compound; symmetry; system; theory; remark; result; experiment
ordered Mg0.1Cd0.1Zn0.8O; No. 156; +2% uniaxial deformation along [1-100]; MS2; -; hole mass (harmonic mean over directions) 0.758 m_e; -
ZnSnSeTe; No. 160; -; DFT (PBE); -; hole mass (harmonic mean over directions) 0.483 m_e; -
LiAg3Cl4; P-43m; -; optB88-vdW; doubtful; hole mass (harmonic mean over directions) 1.433 m_e; -
ordered Ga0.25Al0.75N; No. 215; +5.4% shear, axes [001] and [110]; WC; -; hole mass (harmonic mean over directions) 0.661 m_e; -
NaMgAlS3; No. 15; -; r2SCAN meta-GGA; doubtful; hole mass (harmonic mean over directions) 1.146 m_e; -
6H-SiC; No. 186; +1.5% biaxial strain in (0001), no Poisson relaxation; PBEsol+D3(BJ); -; hole mass (harmonic mean over directions) 0.517 m_e; SiC (6H, P63mc): hole mass 1 m_e (p-type, Hall measurements)
BiSbSTe2; R3m; +2.4% biaxial strain in the (0001) plane, other dimensions held; DFT-LDA; -; hole mass (harmonic mean over directions) 0.307 m_e; -
PbZnNCl; No. 156; (0001) plane strained biaxially by +3%; rev-vdW-DF2; -; "hole mass (harmonic mean over directions) 1.233 m_e; energy relative to the unstrained cell 9.219 meV/atom; mean in-plane stress, positive in tension 2.325 GPa"; -
Ga6P3As2Sb; Cm; -; r2SCAN meta-GGA; -; hole mass (harmonic mean over directions) 0.169 m_e; -
ordered WSe1.5Te0.5; -; isolated sheet, +0.8% in-plane biaxial strain; DFT (PBE); -; "hole mass (harmonic mean over directions) 0.444 m_e; energy relative to the unstrained cell 1.515 meV/atom; mean in-plane stress, positive in tension 1.016 N/m"; -
In2Ga5P7; No. 160; uniaxially strained by +4.5% along [1-100], zero transverse strain; DFT (PBEsol); -; "hole mass (harmonic mean over directions) 0.187 m_e; energy relative to the unstrained cell 17.85 meV/atom; uniaxial stress, positive in tension 5.822 GPa"; -
thortveitite-type Cd2As2O7; -; -; r2SCAN meta-GGA; -; hole mass (harmonic mean over directions) 1.586 m_e; -